r2SCAN run on Si dangling bond (backed by three O) with added F near the interface of nitrided SiO2 on Si(110), d_int = 6.1 Å (in a-SiO2, from interface #1) (remark: one site in one model; the site was built around H, so may be tight; a lower structure may be missing; not checked against measurements) finished: E_b (>0 bound) vs. interstitial F at 5.9 Å in a-SiO2, E_F = E_VBM(Si) = 3.74 eV, F passivation (binding) energy vs. interstitial F at 5.9 Å depth in amorphous SiO2, E_F − E_V = E_g/2 in Si, positive if bound = 3.44 eV, fluorine binding energy relative to the interstitial 5.9 Å inside amorphous SiO2, with the Fermi level at the silicon conduction band minimum (positive if bound) = 3.06 eV